Calculated properties

In<sub>2</sub>AsP (P-4m2, tetragonal); DFT (PBE); energy of formation -0.23 eV per atom
GaInCu<sub>2</sub>O<sub>4</sub> (P-3m1, trigonal), (0001) in-plane biaxial strain of +2.4%, no out-of-plane cell relaxation; PBE0; computed smallest direct gap 3.307 eV